| formula | symmetry | case | method | density of states within about 0.2 eV of the Fermi energy [states/eV per atom] |
|---|---|---|---|---|
| monoclinic SnCd3Se3Te | No. 6 | on the lattice of SnGe3Se3Te | LDA | 0.176 |